DFT results

compound	system	method	remark	result
Mg at the Σ3 (112)[1-10] symmetric tilt grain boundary in bcc Mo	substituting on the most open Mo site, one solute atom per 0.73 nm²	r²SCAN	this method missed its lab check	segregation energy from a substitutional site in bulk Mo (negative if bound) 0.01 eV
interfacial Cu in the Mo(110)/N-TiN(111) coincidence interface (N-terminated TiN)	one solute atom per 0.98 nm², matched at 14:13 surface cells, rotated by 0.8°, TiN strained by 0.2% and -2.7%	GGA-PBEsol	not checked against measurements; an idealized interface, with no sites tried inside the TiN	segregation energy from a substitutional site in bulk Mo (negative if bound) (most stable site) -0.31 eV